Computed values

With GGA-PBEsol, we obtain for ordered Sr0.5Ca0.5CO3 (Pmc2_1, no. 26) an average electron effective mass of 1.04 m₀.

Calculations on an isolated sheet of Sb3Ga3Se6Te2S with GLLB-SC yield an average electron effective mass of 0.31 m₀.

With GGA-PBE, we obtain for YScInN3 (P3m1, no. 156) an average electron effective mass of 0.46 m₀.

Calculations on ZrGeSi4N8 (P1) with GFN1-xTB (tight binding) (remark: doubtful) yield an average electron effective mass of 4.99 m₀.

Calculations on ordered Cs0.75K0.25AgO (Imm2, no. 44) with GGA-PBEsol yield an average electron effective mass of 0.44 m₀.

Calculations on LiSiTaO5 (C2/c) with GGA-PBEsol yield an average electron effective mass of 1.09 m₀.

Calculations on In2TeSe (Pmn21) with PBEsol+D3(BJ) yield an average electron effective mass of 0.19 m₀.

With GGA-PBEsol, we obtain for Ga2Al2GeO8 (C2/m, no. 12) an average electron effective mass of 0.33 m₀.

Calculations on Zn5S2Se2Te (R3m) with GGA-PBEsol yield an average electron effective mass of 0.11 m₀.

With PBE+D3(BJ), we obtain for ordered AlSb0.25As0.75 (P-43m, no. 215) an average electron effective mass of 0.16 m₀.

With GGA-PBE, we obtain for Ga2AlInO6 (R3) an average electron effective mass of 0.25 m₀.

Calculations on ordered Mg0.5Cd0.25Zn0.25O (Cm, no. 8) with r²SCAN yield an average electron effective mass of 0.26 m₀.

Calculations on ordered Ba0.5Sr0.5ZrO3 (Amm2, no. 38) with mBJ yield an average electron effective mass of 0.71 m₀.

Calculations on NaLiTaNbO6 (R3) with revPBE yield an average electron effective mass of 1.28 m₀.

Calculations on a sheet of B2O3 (R-3c) (1 layer) with rev-vdW-DF2 yield an average electron effective mass of 0.65 m₀.

With GGA-PBE, we obtain for ordered Hf0.5Zr0.5Cl4 (P2, no. 3) (remark: doubtful) an average electron effective mass of 5.73 m₀.